Calculated properties

Formula, System, Functional, Remark, Net Cu growth per cycle (300 °C) [atoms/nm²]
"Cu deposited on Cu(111) by thermal ALD, precursor Cu(dmap)2, co-reactant Al(CH3)3", "doses: 10 Pa for 2 s then 100 Pa for 10 s, with 5 s purges, dmap: 1-dimethylamino-2-propoxide", a mean-field microkinetic model on rev-vdW-DF2 (worse than guessing on published processes), "this model missed its lab check; deposition by the precursor itself is probably false at low temperatures; the precursor already loosens a ligand as it lands; the model has no sink for the precursor's carbon, so any that stays limits growth; unlimited, CVD-like growth from an endless supply of gas, with solid Cu3Al favoured", 130000